{"formula": "BaZn(CN2)2", "sg": "Pbca", "xc": "DFT (r2SCAN)", "highest infrared-active longitudinal optical mode frequency [cm^-1]": 2145}
{"formula": "CsAsF₆", "sg": "R3̄", "xc": "DFT (r2SCAN)", "highest infrared-active longitudinal optical mode frequency [cm^-1]": 722}
{"formula": "lanthanum molybdenum oxide La₂MoO₆", "sg": "I4₁/acd", "xc": "DFT (r2SCAN)", "highest infrared-active longitudinal optical mode frequency [cm^-1]": 916}
{"formula": "thallium tin chloride Tl₂SnCl₆", "sg": "Fm3̄m", "xc": "r2SCAN and r2SCAN+rVV10", "highest infrared-active longitudinal optical mode frequency [cm^-1]": 332}
{"formula": "La2Cu2O2TeS", "sg": "P4mm", "xc": "DFT (r2SCAN)", "highest infrared-active longitudinal optical mode frequency [cm^-1]": 536}
{"formula": "VBr3", "sg": "P-1", "xc": "r2SCAN+U+rVV10 and HSE06", "highest infrared-active longitudinal optical mode frequency [cm^-1]": 321}
{"formula": "Sr₂Ni(SeO₃)₂Cl₂", "sg": "P2₁/c", "xc": "r2SCAN+U and HSE06", "highest infrared-active longitudinal optical mode frequency [cm^-1]": 854}
{"formula": "MnTe2O5", "sg": "Pbcn", "xc": "r2SCAN+U and HSE06", "highest infrared-active longitudinal optical mode frequency [cm^-1]": 782}
{"formula": "PuPO4", "sg": "P21/c", "xc": "r2SCAN and HSE06", "highest infrared-active longitudinal optical mode frequency [cm^-1]": 1166}
{"formula": "iron indium gallium fluoride FeInGaF₆", "sg": "C2", "xc": "r2SCAN+U and HSE06", "highest infrared-active longitudinal optical mode frequency [cm^-1]": 524}
{"formula": "K₂NaBP₂", "sg": "C2/m", "xc": "r2SCAN and r2SCAN+rVV10", "highest infrared-active longitudinal optical mode frequency [cm^-1]": 1177}
{"formula": "calcium tin sulfide Ca₂SnS₃", "sg": "P3̄m1", "xc": "DFT (r2SCAN)", "highest infrared-active longitudinal optical mode frequency [cm^-1]": 331}
{"formula": "Pr(HCO2)3", "sg": "R3m", "xc": "DFT (r2SCAN)", "highest infrared-active longitudinal optical mode frequency [cm^-1]": 3035}
{"formula": "cubic CsCaBr₃", "xc": "r2SCAN and r2SCAN+rVV10", "highest infrared-active longitudinal optical mode frequency [cm^-1]": 258}
{"formula": "CaCu2O4", "sg": "Pmna", "xc": "DFT (r2SCAN)", "highest infrared-active longitudinal optical mode frequency [cm^-1]": 715}
{"formula": "Nd₄FeOS₆", "sg": "P6₃mc", "xc": "r2SCAN and HSE06", "highest infrared-active longitudinal optical mode frequency [cm^-1]": 451}
{"formula": "AgGaSeS", "sg": "I212121", "xc": "DFT (r2SCAN)", "highest infrared-active longitudinal optical mode frequency [cm^-1]": 365}
{"formula": "yttrium gold oxide Y₃AuO₆", "sg": "P1̄", "xc": "DFT (r2SCAN)", "highest infrared-active longitudinal optical mode frequency [cm^-1]": 686}
{"formula": "barium manganese tin oxide Ba₃MnSn₂O₉", "sg": "P3̄m1", "xc": "r2SCAN+U and HSE06", "highest infrared-active longitudinal optical mode frequency [cm^-1]": 760}
{"formula": "Mg₂GeSiN₄", "sg": "Pmn2₁", "xc": "DFT (r2SCAN)", "highest infrared-active longitudinal optical mode frequency [cm^-1]": 959}
{"formula": "Y₃O₂F₅", "sg": "Pnma", "xc": "DFT (r2SCAN)", "highest infrared-active longitudinal optical mode frequency [cm^-1]": 626}
{"formula": "barium holmium palladium oxide BaHo₂PdO₅", "sg": "P4/mbm", "xc": "DFT (r2SCAN)", "highest infrared-active longitudinal optical mode frequency [cm^-1]": 713}
{"formula": "barium vanadium sulfide Ba₃V₂S₇", "sg": "P6₃", "xc": "r2SCAN+rVV10 and PBEsol+U", "highest infrared-active longitudinal optical mode frequency [cm^-1]": 511}
{"formula": "zinc titanium niobium oxide ZnTiNb₂O₈", "sg": "P2", "xc": "DFT (r2SCAN)", "highest infrared-active longitudinal optical mode frequency [cm^-1]": 850}
{"formula": "BaGaSbS₄", "sg": "P2₁/m", "xc": "r2SCAN and r2SCAN+rVV10", "highest infrared-active longitudinal optical mode frequency [cm^-1]": 419}
{"formula": "Ba₂B₁₀O₁₇", "sg": "P1̄", "xc": "DFT (r2SCAN)", "highest infrared-active longitudinal optical mode frequency [cm^-1]": 1493}
{"formula": "potassium plutonium chloride K₂PuCl₆", "sg": "P1̄", "xc": "r2SCAN+rVV10 and HSE06", "highest infrared-active longitudinal optical mode frequency [cm^-1]": 307}
{"formula": "MgNb3O8", "sg": "Cm", "xc": "PBEsol+U", "highest infrared-active longitudinal optical mode frequency [cm^-1]": 971}
{"formula": "RbLiMoO4", "sg": "Cc", "xc": "DFT (r2SCAN)", "highest infrared-active longitudinal optical mode frequency [cm^-1]": 934}
{"formula": "MgPdTeO6", "sg": "P-31c", "xc": "DFT (r2SCAN)", "highest infrared-active longitudinal optical mode frequency [cm^-1]": 714}
{"formula": "calcium tungsten oxide CaWO₄", "sg": "P2/c", "xc": "DFT (r2SCAN)", "highest infrared-active longitudinal optical mode frequency [cm^-1]": 926}
{"formula": "strontium chromium tin oxide SrCr₂SnO₆", "sg": "R3", "xc": "r2SCAN+U and HSE06", "highest infrared-active longitudinal optical mode frequency [cm^-1]": 729}